Calculated properties

With rev-vdW-DF2, we obtain for SiH3Cl adsorbate on the Si-terminated (011) surface of PtSi (axis setting b < a < c) precovered with 17.7 Pt atoms per nm² (surface cell area 1.58 nm²) (remark: an adsorbed state may be short-lived; it may split as it lands) a Bader charge on the adsorbate (net) of 0.06 e, an adsorption-induced work function change of -0.31 eV and a highest harmonic vibrational frequency of the adsorbate of 2185 cm^-1.

Calculations on the band of the bend of CH bonded to two C and Rh (mixed with the C-C stretch of CH bonded to two C and Rh; the 4th highest in wavenumber of 6 such; one mode per cell) at the reacting site after the step RuCp2 → Ru(C5H5)* + C5H5* on uncovered (111) face of rhodium (cell area 1.0 nm²) with r2SCAN+rVV10 (remark: such values missed their lab check in r2SCAN+rVV10; the product may have lower forms) yield a harm. freq. of 959 cm^-1 and a harmonic vibrational frequency upon H-to-D isotopic substitution of 749 cm^-1.

With r²SCAN, we obtain for an O atom (bonded to 1 Si at 1.64 Å and 2 W at 2.05 to 2.24 Å; 2.1 Å from the defect's centre; 1.3 Å outside the electrode's outer plane) at a W vacancy (in the electrode's outer plane) in a stack of sandwich of non-crystalline SiO2 between tungsten (110) slabs enriched in oxygen by 1.8 atoms per nm² (remark: one small model of the interface; the stack has a lower, rebuilt form) a ground-state net Bader charge on the oxygen atom of -1.49 e.

With HISS, we obtain for O-deficient site (V_O) with added N close to the a-ZrO2/a-Al2O3 interface (0.1 Å into the a-Al2O3 from interface 1) (remark: one site in one model; not checked against measurements) a binding energy of N relative to a free N atom (positive if bound), charge state +1 before and after binding of 4.53 eV, a binding energy of N relative to a free N atom (positive if bound), charge state 0 before and after binding of 6.50 eV, a binding energy of N relative to a free N atom (positive if bound), charge state -1 before and after binding of 8.75 eV and an Eb(N) at EF = EC of a-ZrO2 (vs. free N atom, Eb > 0 means bound) of 8.75 eV.

With r2SCAN molecular dynamics, we obtain for a PKA on the W sublattice of tungsten diselenide (2H form, one trajectory with 17.2 eV transferred to an atom bound to 6 selenium atoms, supercell of 150 atoms at 0 K on the r2SCAN+rVV10 lattice, initial momentum approx. 3° off [0001] and 48° off the direction toward a bonded neighbour, its line passing 0.2 Å from the Se site 4.9 Å further on) a PKA displacement at t = 10.65 fs of 0.44 angstrom, a PKA displacement at t = 13.51 fs of 0.55 angstrom, a PKA displacement at t = 19.72 fs of 0.77 angstrom, a PKA displacement at t = 31.16 fs of 1.09 angstrom, a PKA displacement at t = 45.78 fs of 1.38 angstrom and a PKA displacement at t = 67.23 fs of 1.68 angstrom.

Calculations on the complex-formation equilibrium Co(C2O4)(H2O)4⁺ + C2O4²⁻ = Co(C2O4)2(H2O)2⁻ + 2 H2O in aqueous medium (ligand, in any protonation state: oxalate) with ωB97M-V/SMD//B3LYP-D4 with 12 explicit outer waters (remark: this method missed its lab check; the method's mean absolute error on like measurements is 2.5 log units) yield a log₁₀ K_bind (25 °C) of 11.6 and a standard Gibbs free energy of reaction at 25 °C of -66.0 kJ/mol.

Calculations on C_O–Y_Hf in hafnium oxide (Pca21) (charge 0, spin 1/2, on the O site with 4 Hf at a mean 2.18 Å, about C1 symmetry, nucleus: O with 2 Hf at 1.99 to 2.11 Å and 1 Y at 2.26 Å, 2.62 Å from the atom with the most spin) with HSE06 (remark: the electron may be partly the host's own) yield a ¹⁷O A-tensor eigenvalue of smallest magnitude of -13.0 MHz, a ¹⁷O A-tensor eigenvalue of intermediate magnitude of -13.2 MHz, a largest-magnitude principal value of the ¹⁷O hyperfine tensor of -29.7 MHz and a core spin-polarisation contribution to A_iso(¹⁷O) of 4.10 MHz.

Calculations on Be at the coincidence interface of Cu(111) with bcc Ta(110) (substituting on the most compressed Cu site, one solute atom per 0.78 nm², matched at 14:10 surface cells, rotated by 10.2°, Ta strained by 3.1% and -2.7%) with r²SCAN (remark: not checked against measurements; an idealized interface, with no sites tried inside the Ta) yield a segregation energy relative to a substitutional site in bulk Cu (negative = favorable segregation) of -0.07 eV.

Calculations on [Ce(C2H7O7P2)(H2O)6]2+ = [Ce(C2H6O7P2)(H2O)6]+ + H+ (aqueous) (ligand, in any protonation state: 1-hydroxyethane-1,1-diphosphonate) with ωB97M-V/SMD//B3LYP-D4 with no outer waters and a literature proton hydration energy (remark: this method missed its lab check; the method's mean absolute error on like measurements is 4.1 log units) yield a pKa value at 25 °C of -2.7 and a standard Gibbs free energy of reaction at 25 °C of -15.7 kJ/mol.

Calculations on Re_Al in corundum (alumina) (charge +1, spin 3/2, about C3 symmetry, nucleus: Re with 6 O at 1.98 to 2.02 Å, part of the defect and with the most spin) with PBEsol on HSE06 geometries (remark: transition-metal guests' couplings missed their lab check; the orbital term is left out, and may be large) yield an anisotropic ¹⁸⁷Re hyperfine constant b (A∥ = a + 2b) of 4.07 MHz.

With PBEsol, we obtain for randomly placed Ti atoms on W sites in W (Im-3m) (12.0 per 100 lattice sites) a typical Ti–Ti NN distance of 2.93 angstrom, a typical interatomic distance from titanium to the closest tungsten atom of 2.71 angstrom and a typical W–W NN distance of 2.70 angstrom.

With DD-r2SCAN, we obtain for Ge on Si's site next to a vacancy of C in 4H-SiC (P63mc) (on the hexagonal site of Si and the quasi-cubic site of C, net spin 1 μB at charge +1 and 0 μB at charge 0) a (+/0) thermodynamic transition level above the valence band edge of 1.94 eV and a (+/0) thermodynamic transition level below the conduction band edge of 1.56 eV.